Computed values

r²SCAN run on tetragonal Fe3Co2Ni [P4/mmm] finished: bulk modulus = 194 GPa
r²SCAN run on WRuIr2Pt [Cm] finished: crystallographic density Dx = 19.82 g/cm^3, energy relative to competing phases = 28 meV atom⁻¹, cohesive energy Ec = 7.11 eV atom⁻¹, electronic density of states at the Fermi level N(EF) = 0.60 per eV per atom
RPBE run on tetragonal HfIr12In3B2 [P-4m2], compare: mixture finished: RPBE equilibrium volume = 15.12 A^3/atom, E_form (GGA-RPBE) = -0.280 eV atom⁻¹
r²SCAN run on monoclinic AlPO4 [P21] finished: E_form = -2.62 eV atom⁻¹ [experimental value: AlPO4 (phase not stated): formation enthalpy -1733 kJ/mol (298 K)]
r²SCAN run on perovskite CaIrO3, (101) surface finished: surface energy = 1.50 J/m^2
r2SCAN+rVV10 run on orthorhombic Zn3ZrS5 [Pmn21] finished: crystallographic density Dx = 4.08 g/cm^3, energy relative to competing phases = 17 meV atom⁻¹, cohesive energy Ec = 4.16 eV atom⁻¹
r2SCAN+U run on SrMnO(BO3) [Pnma] (remark: the magnetic order is undecided) finished: total magnetic moment per atom = 0.57 μ_B/atom
r²SCAN run on rhombohedral BaGa2TiO6 [R-3m] finished: crystallographic density Dx = 6.02 g/cm^3, energy relative to competing phases = 34 meV atom⁻¹, cohesive energy Ec = 5.66 eV atom⁻¹
r²SCAN run on triclinic Ga6B [P1] finished: E_form = 0.07 eV atom⁻¹
r2SCAN+rVV10 run on monoclinic Sr2SnWO6 [P21] finished: E_form = -2.65 eV atom⁻¹
PBEsol+DMFT at 600 K with a fixed double counting run on tetragonal Li2VN2 [P42/nmc], double counting: fixed, bands: pbesol, kelvin: 600 finished: magnetic-ion contribution to the states at the poorer edge of the DMFT gap (0 if there is no gap or a wide band sets it) = 0.00 %
r2SCAN+rVV10 run on monoclinic AgTaSb2S6 [P21/c] finished: E_form = -0.48 eV atom⁻¹